Simulation summary

crystal & system & functional & remark & C_Q (e²qQ/h) of ⁷¹Ga [MHz] \\
\hline
non-crystalline Ga-Zn oxide of metal composition Ga:Zn = 2:1 & Ga atom (bonded to 4 O and 1 H; to 4 O without the defect; 1.99 Å from the defect) at an O vacancy holding one H (charge +1; as H on metal; the missing O was bonded to 2 Ga and 1 Zn; nearest metals Ga at 1.6 Å, Zn at 2.4 Å, Ga at 2.4 Å, Ga at 3.1 Å and Ga at 3.1 Å) & HSE06 on r²SCAN geometries & such values missed their lab check; a learned potential made the glass & 29.0 \\
non-crystalline In-Ga oxide of metal composition In:Ga = 1:5 & Ga atom (bonded to 4 O; 3.97 Å from the defect) at an O vacancy (charge +2; the missing O was bonded to 3 Ga; nearest metals Ga at 1.4 Å, Ga at 2.2 Å, Ga at 2.4 Å, Ga at 3.4 Å and Ga at 3.5 Å) & LAK on r²SCAN geometries & such values missed their lab check; a learned potential made the glass; the structure isn't a minimum in HSE06; includes a lasting rearrangement of the glass; the sign means little, as η is near 1 & -15.8 \\